wurtzite Al0.75Sc0.25N with Ca on 4.17% of the cation sites and Zr on 4.17% of the cation sites, stress-free, one quasi-random Al32Sc12Zr2Ca2N48 cell / DFT-HSE06 / longitudinal sound speed along c at open circuit: 8.85 km/s
Sc-substituted wurtzite GaN (41.7% cation-site substitution), (0001) film, -3% epitaxial strain, one Ga28Sc20N48 SQS supercell / DFT-r2SCAN (remark: not checked against measurements) / longitudinal sound speed along c at open circuit: 7.63 km/s
w-Al0.75Sc0.25N with Be at 6.25% of the metal sites and charge-balancing vacancies at 2.08% of the N sites, fully relaxed, single Al33Sc12Be3N47 SQS / DFT-r2SCAN / longitudinal sound speed along c at open circuit: 9.33 km/s
Zn and Zr co-doped wurtzite GaN (4.17% and 4.17% of cation sites, respectively), fully relaxed, single Ga44Zn2Zr2N48 SQS / DFT-HSE06 (remark: not checked against measurements) / longitudinal sound speed along c at open circuit: 7.87 km/s
wurtzite Al0.67Sc0.33N with Ga on 8.33% of the cation sites, stress-free, one quasi-random Al28Sc16Ga4N48 cell / DFT-r2SCAN / longitudinal sound speed along c at open circuit: 8.54 km/s
Mg-substituted wurtzite ZnO (66.7% cation-site substitution), (0001) film, -3% epitaxial strain, one Mg32Zn16O48 SQS supercell / DFT (LDA) (remark: not checked against measurements) / longitudinal sound speed along c at open circuit: 8.13 km/s
wurtzite AlN with B on 8.33% of the cation sites and Lu on 8.33% of the cation sites, stress-free, one quasi-random Al40B4Lu4N48 cell / DFT-r2SCAN / longitudinal sound speed along c at open circuit: 9.42 km/s
wurtzite Al0.67Sc0.33N:Ge with 12.5% cation-site substitution and 4.17% of cation sites vacant for charge compensation, fully relaxed, single Al24Sc16Ge6N48 SQS / DFT-HSE06 / longitudinal sound speed along c at open circuit: 8.30 km/s
Dy-substituted wurtzite AlN (4.17% cation-site substitution), fully relaxed, single Al46Dy2N48 SQS / DFT-HSE06 / longitudinal sound speed along c at open circuit: 10.26 km/s
Li and Al co-doped wurtzite ZnO (8.33% and 8.33% of cation sites, respectively), fully relaxed, single Zn40Li4Al4O48 SQS / r²SCAN+rVV10 (remark: not checked against measurements) / longitudinal sound speed along c at open circuit: 6.33 km/s
wurtzite ZnO:Ge with 4.17% cation-site substitution and 4.17% of cation sites vacant for charge compensation, fully relaxed, single Zn44Ge2O48 SQS / DFT-PBEsol (remark: not checked against measurements; the gap is narrow, which makes responses unsure) / longitudinal sound speed along c at open circuit: 6.02 km/s
wurtzite Al0.67Sc0.33N with Ca on 4.17% of the cation sites and O on 4.17% of the anion sites, stress-free, one quasi-random Al30Sc16Ca2N46O2 cell / r²SCAN+rVV10 / longitudinal sound speed along c at open circuit: 8.58 km/s